First-principles data

We ran r²SCAN+rVV10 on TeS2 (R-3m) and found that its exfoliation energy per unit area is 18.2 meV/Å².